Calculated properties

[ωB97M-V//ωB97X-D3(BJ)] gaseous TaHCl⁻, triplet, anion of: chlorohydridotantalum (remark: the singlet is spin-contaminated, so the true gap is probably about twice this; a ground state's spin is unsure): electronic energy of the singlet relative to the triplet = 0.32 eV
[r2SCAN-D4//ωB97X-D3(BJ)] gaseous IrS⁻, triplet, anion of: iridium monosulfide (remark: the singlet is spin-contaminated, so the true gap is probably about twice this): electronic energy of the singlet relative to the triplet = 0.19 eV
[PBE0-D3(BJ)//ωB97X-D3(BJ)] gaseous MoCp(allyl), name: (allyl)(cyclopentadienyl)molybdenum (remark: a ground state's spin is unsure): electronic energy of the singlet relative to the triplet = 0.06 eV
[ωB97M-V//ωB97X-D3(BJ)] gaseous Ta(NEtMe), name: (ethylmethylamido)tantalum (remark: the singlet is spin-contaminated, so the true gap is probably about twice this): electronic energy of the singlet relative to the triplet = 0.32 eV
[B2GP-PLYP-D3(BJ)//ωB97X-D3(BJ)] gaseous Sb(NH2), name: amidoantimony (remark: the singlet is spin-contaminated, so the true gap may differ much; a ground state's spin is unsure): electronic energy of the singlet relative to the triplet = 0.19 eV
[r2SCAN-D4//ωB97X-D3(BJ)] gaseous Ti(OMe)⁺, triplet, cation of: methoxotitanium (remark: the singlet is spin-contaminated, so the true gap is probably about twice this): electronic energy of the singlet relative to the triplet = 0.46 eV
[ωB97M-V//ωB97X-D3(BJ)] gaseous MoF2(OH)⁻, triplet, anion of: difluoro(hydroxo)molybdenum (remark: the singlet is spin-contaminated, so the true gap is probably about twice this; a ground state's spin is unsure): electronic energy of the singlet relative to the triplet = 0.40 eV
[ωB97M-V//ωB97X-D3(BJ)] gaseous AuI2⁺, triplet, cation of: gold diiodide (remark: the singlet is spin-contaminated, so the true gap is probably about twice this; a ground state's spin is unsure): electronic energy of the singlet relative to the triplet = 0.01 eV
[PBE0-D3(BJ)//ωB97X-D3(BJ)] gaseous SH⁺, triplet, cation of: sulfanyl radical (remark: the singlet is spin-contaminated, so the true gap is probably about twice this): electronic energy of the singlet relative to the triplet = 0.46 eV
[PBE0-D3(BJ)//ωB97X-D3(BJ)] gaseous MoCl(CO)2⁻, triplet, anion of: dicarbonylchloromolybdenum (remark: the singlet is spin-contaminated, so the true gap may differ much): electronic energy of the singlet relative to the triplet = 0.20 eV
[PBE0-D3(BJ)//ωB97X-D3(BJ)] gaseous MoClBr2⁺, triplet, cation of: dibromochloromolybdenum (remark: the singlet is spin-contaminated, so the true gap is probably about twice this): electronic energy of the singlet relative to the triplet = 0.28 eV
[B2GP-PLYP-D3(BJ)//ωB97X-D3(BJ)] gaseous NiBr⁻, triplet, anion of: nickel monobromide (remark: the singlet is spin-contaminated, so the true gap is probably about twice this; a ground state's spin is unsure; an electronic state is unsure): electronic energy of the singlet relative to the triplet = -0.55 eV
[r2SCAN-D4//ωB97X-D3(BJ)] gaseous PbMe⁻, triplet, anion of: methyllead (remark: the singlet is spin-contaminated, so the true gap is probably about twice this): electronic energy of the singlet relative to the triplet = 0.21 eV
[B2GP-PLYP-D3(BJ)//ωB97X-D3(BJ)] gaseous RhOF, name: fluorooxorhodium (remark: the singlet is spin-contaminated, so the true gap is probably about twice this): electronic energy of the singlet relative to the triplet = 0.27 eV
[PBE0-D3(BJ)//ωB97X-D3(BJ)] gaseous Te(vinyl)⁺, triplet, cation of: vinyltellurium (remark: the singlet is spin-contaminated, so the true gap is probably about twice this): electronic energy of the singlet relative to the triplet = 0.29 eV
[r2SCAN-D4//ωB97X-D3(BJ)] gaseous RhH, name: rhodium monohydride (remark: the singlet is spin-contaminated, so the true gap may differ much): electronic energy of the singlet relative to the triplet = 0.29 eV
[r2SCAN-D4//ωB97X-D3(BJ)] gaseous RhClBr⁺, triplet, cation of: bromochlororhodium (remark: the singlet is spin-contaminated, so the true gap is probably about twice this; a ground state's spin is unsure): electronic energy of the singlet relative to the triplet = 0.17 eV
[B2GP-PLYP-D3(BJ)//ωB97X-D3(BJ)] gaseous OsBr3⁺, triplet, cation of: osmium tribromide (remark: the singlet is spin-contaminated, so the true gap is probably about twice this): electronic energy of the singlet relative to the triplet = 0.33 eV
[r2SCAN-D4//ωB97X-D3(BJ)] gaseous Ge2, name: digermanium (remark: the singlet is spin-contaminated, so the true gap is probably about twice this): electronic energy of the singlet relative to the triplet = 0.14 eV
[r2SCAN-D4//ωB97X-D3(BJ)] gaseous WCl5(PMe3)⁻, triplet, anion of: pentachloro(trimethylphosphine)tungsten (remark: the singlet is spin-contaminated, so the true gap is probably about twice this): electronic energy of the singlet relative to the triplet = 0.29 eV
[r2SCAN-D4//ωB97X-D3(BJ)] gaseous IrH2Cl2⁺, triplet, cation of: dichlorodihydridoiridium (remark: the singlet is spin-contaminated, so the true gap is probably about twice this): electronic energy of the singlet relative to the triplet = 1.08 eV
[ωB97M-V//ωB97X-D3(BJ)] gaseous WCl2(NH2)⁻, triplet, anion of: amidodichlorotungsten (remark: the singlet is spin-contaminated, so the true gap is probably about twice this; a ground state's spin is unsure): electronic energy of the singlet relative to the triplet = 0.34 eV
[ωB97M-V//ωB97X-D3(BJ)] gaseous MoBr(CO)3⁺, triplet, cation of: bromotricarbonylmolybdenum (remark: the singlet is spin-contaminated, so the true gap is probably about twice this): electronic energy of the singlet relative to the triplet = 0.23 eV
[r2SCAN-D4//ωB97X-D3(BJ)] gaseous RuI(CO)⁺, triplet, cation of: carbonyliodoruthenium (remark: the singlet is spin-contaminated, so the true gap is probably about twice this): electronic energy of the singlet relative to the triplet = 0.18 eV
[r2SCAN-D4//ωB97X-D3(BJ)] gaseous Zr(OtBu)⁺, triplet, cation of: (tert-butoxo)zirconium (remark: the singlet is spin-contaminated, so the true gap is probably about twice this): electronic energy of the singlet relative to the triplet = 0.21 eV
[ωB97M-V//ωB97X-D3(BJ)] gaseous IrCl(CO), name: carbonylchloroiridium (remark: the singlet is spin-contaminated, so the true gap is probably about twice this): electronic energy of the singlet relative to the triplet = 0.23 eV
[ωB97M-V//ωB97X-D3(BJ)] gaseous OsO2, name: osmium dioxide (remark: the singlet is spin-contaminated, so the true gap is probably about twice this): electronic energy of the singlet relative to the triplet = 0.23 eV
[B2GP-PLYP-D3(BJ)//ωB97X-D3(BJ)] gaseous TeMe⁺, triplet, cation of: methyltellurium (remark: the singlet is spin-contaminated, so the true gap is probably about twice this): electronic energy of the singlet relative to the triplet = 0.38 eV
[B2GP-PLYP-D3(BJ)//ωB97X-D3(BJ)] gaseous Mo(CO)(CNMe), name: carbonyl(methyl isocyanide)molybdenum (remark: the singlet is spin-contaminated, so the true gap is probably about twice this; a ground state's spin is unsure): electronic energy of the singlet relative to the triplet = 0.14 eV
[r2SCAN-D4//ωB97X-D3(BJ)] gaseous RuEt⁻, triplet, anion of: ethylruthenium (remark: the singlet is spin-contaminated, so the true gap is probably about twice this): electronic energy of the singlet relative to the triplet = 0.54 eV
[ωB97M-V//ωB97X-D3(BJ)] gaseous Ni(MeCp)⁻, triplet, anion of: (methylcyclopentadienyl)nickel (remark: the singlet is spin-contaminated, so the true gap is probably about twice this; a ground state's spin is unsure): electronic energy of the singlet relative to the triplet = 0.07 eV
[PBE0-D3(BJ)//ωB97X-D3(BJ)] gaseous MoCl2Br⁺, triplet, cation of: bromodichloromolybdenum (remark: the singlet is spin-contaminated, so the true gap is probably about twice this): electronic energy of the singlet relative to the triplet = 0.28 eV